Calculated properties

- Zr2InGa2 (space group P4/mbm), neutral Zr interstitial, 30-atom cell: vdW-DF3-opt1 density of states N(E) averaged over approximately EF ± 0.4 eV 0.539 states/eV per atom
- Ca2HfZrSb4 (space group P2/m, #10), neutral Ca-site vacancy (site 1 of 2), 32-atom supercell: GGA-PBEsol density of states N(E) averaged over approximately EF ± 0.4 eV 0.315 states/eV per atom
- AuAl (space group Pnma, #62): PBEsol+SOC density of states N(E) averaged over approximately EF ± 0.4 eV 0.242 states/eV per atom
- GdRu4Sn6 (space group I-42m, #121), Sb on the Sn site (site 1 of 2), x_Sb = 8.33%: HSEsol density of states N(E) averaged over approximately EF ± 0.4 eV 0.361 states/eV per atom, spin polarisation in the vicinity of the Fermi level -1.98 %, net μ_spin per cell 14.2 μB, maximum spin magnetic moment on a single atom 7.125 μB